Calculated properties

## NbTlOF₄ (space group C2), (100)-oriented surface, 13.9 Å thick layer
r2SCAN results
ionization potential: 8.2 eV

## ScSbO₄ (space group P2₁/c), (001)-oriented surface, 10.5 Å thick layer
PBEsol results
ionization potential: 6.9 eV

## ZnMoF6 (space group R-3), (11-20) surface, 10.4 Å film
r2SCAN results
ionization potential: 6.2 eV

## hafnium titanium selenide HfTiSe₄, nanosheet
mTASK results
ionization potential: 5.6 eV

## TeSe₂, nanosheet
HSE06 results
remark: doubtful: the cell's symmetry or starting geometry may have kept it from a lower structure
ionization potential: 5.7 eV

## Cs2PtHgBr6 (space group I4/mmm), (100) surface, 15.6 Å film
PBEsol results
ionization potential: 5.6 eV

## LiYF4 (space group I41/a), (101) surface, 9.3 Å film
optB88-vdW results
remark: doubtful: the cell's symmetry or starting geometry may have kept it from a lower structure
ionization potential: 8.2 eV

## CsC₂N₅ (space group C2/c), (001)-oriented surface, 9.0 Å thick layer
HSE06 results
ionization potential: 7.4 eV

## Al₃PAs₂ (space group P6₃mc), (101̄0)-oriented surface, 10.3 Å thick layer
r2SCAN results
ionization potential: 5.6 eV

## GeSi₅ (space group Pmn2₁), (100)-oriented surface, hydrogen-terminated film, 7.7 Å thick
PBEsol results
ionization potential: 4.7 eV

## MgCd2Hg2S5 (space group I-4m2), (100) surface, 8.3 Å film
LDA results
ionization potential: 5.9 eV

## Ga₂NAs (space group R3m), (112̄0)-oriented surface, 3.6 Å thick layer
WC results
ionization potential: 5.4 eV

## cesium barium cadmium oxide Cs₂BaCd₂O₄ (space group C2/m), (010)-oriented surface, 4.0 Å thick layer
LDA results
ionization potential: 3.1 eV

## sodium strontium oxide Na₂SrO₂ (space group P3̄m1), (112̄0)-oriented surface, 11.2 Å thick layer
rev-vdW-DF2 results
ionization potential: 3.9 eV

## calcium copper antimonide CaCuSb (space group P6₃/mmc), (112̄0)-oriented surface, 8.8 Å thick layer
HSE06 results
remark: doubtful: this k-mesh is coarse for a metal
ionization potential: 4.2 eV

## magnesium copper arsenide MgCuAs, slab model of the (112̄0) surface, thickness t ≈ 8 Å (ordered-cell indices)
PBEsol results
ionization potential: 4.4 eV

## In₂TeSe (space group Cm), nanosheet, thickness of 2 layers
HSE06+D3 results
remark: doubtful
ionization potential: 5.5 eV

## Li₂SnO₃ (lithium stannate) (space group Cmc2₁), (100)-oriented surface, 5.0 Å thick layer
LDA results
ionization potential: 6.5 eV

## LiCNS (space group Pnma), (010) surface, 7.3 Å film
r2SCAN results
remark: doubtful: the cells may differ in a second way, such as a distortion that only some of them made, so their differences needn't come from the stated change
ionization potential: 6.6 eV

## L-Mg₂NF, (110)-oriented surface, 7.4 Å thick layer
HSE06 results
ionization potential: 4.8 eV

## sodium lithium zinc selenide NaLiZnSe₂ (space group C2/m), (110)-oriented surface, 15.2 Å thick layer
HISS results
ionization potential: 6.0 eV

## Na2ZnPH (space group P21/m), (100) surface, 12.0 Å film
vdW-DF3-opt1 results
ionization potential: 2.4 eV

## Lu₂Si₂O₇ (lutetium pyrosilicate) (space group P2₁/c), (010)-oriented surface, 15.9 Å thick layer
vdW-DF2 results
ionization potential: 7.1 eV

## NiAs-type barium monoxide, (101̄0)-oriented surface, 9.7 Å thick layer
BLYP results
ionization potential: 0.8 eV
experiment: BaO (Fm-3m): ionisation energy 5 eV (photoemission threshold)

## GaAl2As2Sb (space group Imm2), (010) surface, 12.4 Å film
LDA results
ionization potential: 4.9 eV

## InAlAsSb (space group Pmn21), (100) surface, 10.8 Å film
r2SCAN results
ionization potential: 5.2 eV

## ZnSiSb2 (space group I-42d), (110) surface, 8.5 Å film
LDA results
ionization potential: 4.8 eV

## La₂GeI₂ (space group P3̄m1), nanosheet, thickness of 3 layers
HISS results
ionization potential: 5.3 eV

## CuYOSe (space group P4/nmm), (100)-oriented surface, 5.8 Å thick layer
r2SCAN results
ionization potential: 3.4 eV

## GeSiO4 (space group P21/c), (001) surface, 7.0 Å film
HSE06@PBE results
ionization potential: 8.4 eV

## strontium indium phosphide SrInP (space group P4/nmm), (100)-oriented surface, 4.3 Å thick layer
r2SCAN results
ionization potential: 3.6 eV

## LuLiSTe (space group P3m1), (112̄0)-oriented surface, 12.2 Å thick layer
HSE06 results
ionization potential: 5.6 eV